First-principles data

formula; space group; system; theory; average outward movement of the atoms coordinating the defect site [Å]; largest displacement magnitude among host-lattice atoms [Å]
TaNbAl6; C2/m; neutral Al vacancy (next to 8 Al, 1 Nb and 3 Ta), 24-atom cell; PBEsol; -0.053; 0.147
ordered Mg0.25Cd0.75Te; P3m1; neutral Te vacancy (VTe) (site 1 of 4), 32-atom supercell; PBE; 0.083; 1.399
ordered Ga0.5Al0.5N; Cm; neutral N vacancy (VN) (site 4 of 6), 36-atom supercell; r²SCAN; -0.004; 0.114
ZrP; Fm-3m; neutral P vacancy, 32-atom cell; r²SCAN; 0.133; 0.133
SrAl4; I4/mmm; neutral Al vacancy (VAl) (5-fold site), 25-atom supercell; r²SCAN; -0.150; 0.154
SnSi5C6; P3m1; neutral C vacancy (VC) (site 4 of 6), 48-atom supercell; PBEsol; 0.007; 0.147
HfZrS2Se2; Pm; neutral S-on-Se antisite (next to 2 Hf and 1 Zr), 24-atom cell; r²SCAN+D3(BJ); -0.023; 0.026
HfZrGe2O8; I-4; neutral antisite Zr on the Ge sublattice (ZrGe) (site 2 of 2), 24-atom supercell; PBE; 0.183; 0.188
GaAl4As4Sb; Cm; neutral Al vacancy (VAl) (site 2 of 4), 30-atom supercell; PBE; -0.214; 0.490
Al4HfZrC5; R3m; neutral Al vacancy (site 3 of 4), 33-atom cell; PBE; 0.037; 0.137
β-Si3N4; P63/m; neutral N vacancy (site 1 of 2), 28-atom cell; PBE; -0.080; 0.082
In4PAsSb2; R3m; neutral P vacancy (VP), 32-atom supercell; PBEsol; -0.295; 1.244
CaZnO2; P3m1; neutral O vacancy (VO) (site 5 of 6), 36-atom supercell; PBEsol; -0.008; 0.069
W2Mo2S7Te; P3m1; neutral Mo vacancy (VMo) (next to 3 S and 3 Te), 36-atom supercell; r²SCAN+D3(BJ); -0.010; 0.209
ordered Zr0.5Ti0.5N; P4/mmm; neutral Ti vacancy (VTi), 32-atom supercell; PBEsol; 0.122; 0.122
TaNb3S4Se4; P3m1; neutral Nb vacancy (VNb) (site 1 of 3), 36-atom supercell; r²SCAN+D3(BJ); -0.018; 1.137
Ag6InSn; P4/mmm; neutral Ag vacancy (VAg) (next to 8 Ag, 2 In and 2 Sn), 32-atom supercell; PBEsol; -0.036; 0.107
ordered AlP0.75As0.25; Amm2; neutral P vacancy (VP) (site 2 of 2), 32-atom supercell; r²SCAN; -0.109; 0.395
anticotunnite sodium monosulfide; -; neutral Na vacancy (VNa) (3-fold site), 24-atom supercell; PBEsol; 0.164; 0.262
ordered SnS1.5Te0.5; Ima2; neutral S vacancy (VS) (site 1 of 2), 24-atom supercell; PBE; 0.154; 0.554
ordered ZnSe0.5Te0.5; Pm; neutral Zn vacancy (VZn) (site 1 of 6), 24-atom supercell; PBEsol; -0.153; 0.238
rhombohedral lanthanum iron oxide; -; neutral La vacancy (VLa), 30-atom supercell; PBE; 0.235; 0.237
bcc wolfram; -; neutral vacancy (VW), 32-atom supercell; PBE; -0.022; 0.025
M'-YTaO4; P2/c; neutral Ta-on-Y antisite, 24-atom cell; PBE; -0.046; 0.344
ZrTi3Si3Ge; Pm; neutral antisite Ti on the Zr sublattice (TiZr), 32-atom supercell; PBE; -0.049; 0.070
TaVN2; P3; neutral vanadium vacancy (Vac(V)) (site 3 of 3), 36-atom supercell; r²SCAN; 0.094; 0.110
ordered Hf0.5Ti0.5Si2; Amm2; neutral antisite Ti on the Si sublattice (TiSi) (site 1 of 4), 30-atom supercell; PBEsol; 0.034; 0.184
Mg2Zn3SeTe4; Cm; neutral Te vacancy (VTe) (site 4 of 4), 30-atom supercell; PBE; -0.310; 0.517
Ga3PSb2; P3m1; neutral antisite P on the Ga sublattice (PGa) (site 1 of 6), 36-atom supercell; PBE; 0.043; 0.114
Mo3WS5Se3; P3m1; neutral Se vacancy (VSe) (site 2 of 3), 36-atom supercell; PBE+D3(BJ); -0.029; 0.036
zinc tin diarsenide (ZnSnAs2); R3m; neutral antisite As on the Zn sublattice (AsZn), 28-atom supercell; r²SCAN; 0.108; 0.239
Si6CGe5; Pmm2; neutral antisite C on the Si sublattice (CSi) (site 4 of 4), 48-atom supercell; PBE; -0.303; 0.311